Calculated properties

PET-MAD-S 1.6+D3(BJ) (machine-learned potential) run on ordered AlSb0.8As0.2 in I-4, no. 82 finished: lowest optical phonon frequency at Γ (imaginary shown as negative) = 80.89 1/cm
PET-MAD-S 1.6 (machine-learned potential) run on Al3Ir in Pm-3m, no. 221 finished: lowest optical phonon frequency at Γ (imaginary shown as negative) = 131.1 1/cm
DFT (PBEsol) run on ordered In0.5Ga0.5As0.5Sb0.5 in P3m1, no. 156, +4.5% shear strain between [0001] and [1-100] finished: lowest optical phonon frequency at Γ (imaginary shown as negative) = 37.49 1/cm
PET-OMAD-S+D3(BJ) (machine-learned potential) run on AlGaNP in P3m1, no. 156, +1% biaxial strain in the (0001) plane finished: lowest optical phonon frequency at Γ (imaginary shown as negative) = 107.5 1/cm
DFT (PBE) run on Ni2PrSi2 in I4/mmm, no. 139 finished: lowest optical phonon frequency at Γ (imaginary shown as negative) = 106.4 1/cm
MACE-MPA-0 (machine-learned potential) run on BCoFe in Cm, no. 8 finished: lowest optical phonon frequency at Γ (imaginary shown as negative) = 147.3 1/cm
DFT (PBE) run on GeSi7 in P-4m2 finished: lowest optical phonon frequency at Γ (imaginary shown as negative) = 101.8 1/cm
DFT (PBEsol) run on LaTiAl4 in P6/mmm finished: lowest optical phonon frequency at Γ (imaginary shown as negative) = 118.0 1/cm
r2SCAN+rVV10 run on antimony telluride in R-3m, no. 166, at 3 GPa finished: lowest optical phonon frequency at Γ (imaginary shown as negative) = 54.40 1/cm
SevenNet-0 (machine-learned potential) run on Br2HNaZn in Pmmm, no. 47 finished: lowest optical phonon frequency at Γ (imaginary shown as negative) = -60.98 1/cm
DFT (r2SCAN) run on cubic strontium molybdate(IV) finished: lowest optical phonon frequency at Γ (imaginary shown as negative) = 115.3 1/cm
DFT (PBEsol) run on zirconium diselenide in P42/nmc, no. 137 finished: lowest optical phonon frequency at Γ (imaginary shown as negative) = -43.22 1/cm